Within r²SCANh, Ca16SnGe15N32 (I-4) is found to have a net magnetization of 0.00 μB per atom.

Ba3OTe2 (#62) was studied in r²SCAN+rVV10, where its G equals 18 GPa and its tensile modulus equals 45 GPa.

Cu2MoO4 (Fddd) was studied in r²SCAN+U, where its average volume per atom equals 16.2 A^3/atom.

Within the study of a defect (r²SCAN, along one configuration coordinate), magnesium on the titanium site (Mg_{Ti}) in Ti3Sr4O10 (#139) is found to have a FWHM of the defect emission band at 300 K of 0.65 eV and a Huang–Rhys parameter S of the defect center of 19.2.